Computed values

| Crystal | Space group | System | Method | Remark | E_bind (> 0 attractive, < 0 repulsive) [eV] |
|---|---|---|---|---|---|
| Mo | Im-3m | Al-H pair (Al on Mo's site and interstitial H), 108-site supercell, 3.62 Å apart, sharing 1 host neighbour, H beside 4 Mo | PBEsol on rescaled r2SCAN geometries | not checked against measurements | 0.044 |
| hexagonal Ru | P6₃/mmc | Al on one Ru site paired with Cl displaced from the center of a second, vacant Ru site, cell with 96 lattice sites, actual separation 3.57 Å, nominal site separation 3.79 Å, 2 bridging host atoms, Cl 3-fold coordinated to Ru | r2SCAN | this method missed its lab check on indium's pairs in Cu and Ag; may include binding to the vacancy beside Cl; the interaction reaches far, so further shells and periodic images may matter | -0.058 |